[r²SCAN] MoAl5 [P6322, No. 182], palladium-for-aluminum substitution (Pd_{Al}) (site 3 of 3), 1 in 40: electronic density of states near the Fermi level (within about 0.4 eV) = 0.232 states/eV per atom
[LDA] MgIn2Po4(101) surface [I-42m, No. 121], 11.4 Å film: valence band maximum below the vacuum level = 4.87 eV